Calculated properties

Within ωB97M-V//ωB97X-D3(BJ), the gas-phase dissociative electron attachment e⁻ + AlEtCl2 → AlCl2⁻ + C2H5 (remark: not checked against measurements) is found to have a thermochemical threshold energy at 0 K of 0.99 eV. Within r²SCAN+rVV10, a free-standing (112) film of 8 cation layers cut from tetragonal (P42/nmc) ZrO2 (indexed on a 3.6 × 3.6 × 5.2 Å cell, with 1 × (O replaced by NH) on each face per 37 Å² cell) (remark: not checked against measurements; it may have no barrier to the lower form; only metastable) is found to have a surface stress along the cell's 5.08 Å edge (positive if tensile) of -2.17 N/m, a surface stress perpendicular to the cell's 5.08 Å edge (positive if tensile) of 7.01 N/m and a magnitude of the shear surface stress along the cell's 5.08 Å edge of 0.04 N/m. Within RPBE//r²SCAN+rVV10, the reaction GeH4(g) → GeH3* + H* (dissociative adsorption) at the two atoms of one dimer (bare Si and bare Si) on clean Si(001)-2×1, with one Ga atom in the nearest like top site that isn't bonded to the site (2.36 nm² cell) (remark: r2SCAN+rVV10 missed its lab check on barriers) is found to have an activation barrier (from the adsorbed state) of 0.34 eV, a transition-state energy (relative to the separated reactants) of 0.37 eV, a reverse barrier of 2.19 eV and an overall barrier (largest rise from any state to a later one) of 0.37 eV. The etch step (*Si)3Si• + CH2F2(g) → (*Si)3SiF + CH2F(g) (the dangling bond taking F from CH2F2) on Si(111), with one F on each top Si atom (1.15 nm² cell) was studied in r²SCAN+rVV10, where its length of the new Si-F bond in the product equals 1.60 Å. free-standing h-BN monolayer with one B vacancy, the 3 atoms bordering it swapped for O, plus one Ir adatom was studied in rev-vdW-DF2 on r²SCAN+rVV10 geometries (remark: not checked against measurements), where its barrier to pass through the sheet from where it lands equals 1.82 eV. the reaction (MeCp)* + O* → cyclo[C(CH2)CHCHCHCH]* + OH* on Ir(211) was studied in rev-vdW-DF2, where its C-H distance in the transition state (breaking bond) equals 1.36 Å, its H-O distance in the transition state (forming bond) equals 1.35 Å, its magnitude of the transition state's imaginary frequency (rigid slab) equals 1648 cm-1, its net Bader charge on the adsorbate in the transition state equals -0.73 e and its zero-point correction to the forward barrier equals -0.16 eV. adsorption system of Si2H6 on hydroxylated HfO2(-111) (monoclinic phase), 2.3 terminal and 2.3 bridging OH nm^-2 (coverage 0.76 per nm², intact) was studied in r²SCAN+rVV10, where its deformation energy of the surface equals 0.74 eV, its deformation energy of the adsorbate equals 2.03 eV, its interaction energy of the deformed adsorbate and surface equals -3.52 eV and its nonlocal dispersion term of the adsorption energy equals -0.39 eV. Within r²SCAN-D4//PBE0-D3(BJ), gaseous HfF4 (10 Pa in 100 Pa of N2) (remark: not checked against measurements) is found to have a log10 of the equilibrium fraction of formula units that are monomers (100 °C) of -1.1, a log10 of the equilibrium fraction of formula units that are monomers (200 °C) of 0.0, a log10 of the equilibrium fraction of formula units that are monomers (300 °C) of 0.0 and a log10 of the equilibrium fraction of formula units that are monomers (400 °C) of 0.0. Within HSE06 on r²SCAN geometries, an O atom (bonded to 2 Ga and 1 Zn; 2.68 Å from the defect) at interstitial H (charge -1; as H on metal; nearest metals Ga at 1.9 Å, In at 1.9 Å, Ga at 3.2 Å, Ga at 3.2 Å and Ga at 3.4 Å) in InGaZnO4 in the amorphous phase (remark: such values missed their lab check; a learned potential made the glass; usually not the lowest form at this charge; includes a lasting rearrangement of the glass) is found to have a quadrupole coupling C_Q of ¹⁷O of 4.28 MHz. Within ωB97M-V without VV10//ωB97X-D3(BJ), gaseous Ta(NH2)3 (name: triamidotantalum) (remark: not checked against measurements) is found to have a mean static electronic polarizability of 13.5 Å³. aqueous-phase scission of the gallium–arsenic bond in Ga(OH)2(H2O)-AsH2 (a molecular model for GaAs) by the HF2⁻ ion (3 further explicit waters, etchant at 1 mol/L, a path on which the metal first binds the new group) was studied in r²SCAN-D4/SMD//B3LYP-D4 (remark: this method missed its lab check; in ωB97M-V/SMD it lies below a neighboring minimum, so is no barrier from that side; the vibrations don't confirm a saddle; includes the metal's uptake of water; the metal may hold too few waters), where its Gibbs energy of the third transition state relative to the separated reactants (Ga-As breaks, 25 °C) equals -0.9 kJ/mol. Within scalar-relativistic LDA, an isolated pair of neutral Tl and Bi atoms (lowest electronic state found, relative to the separate atoms) (remark: not checked against measurements) is found to have an interaction energy (0.45 Å apart) of 8580.3 eV, an interaction energy (0.5 Å apart) of 6024.6 eV, an interaction energy (0.6 Å apart) of 3235.3 eV, an interaction energy (0.7 Å apart) of 1866.0 eV, an interaction energy (0.8 Å apart) of 1117.0 eV and an interaction energy (0.9 Å apart) of 690.8 eV.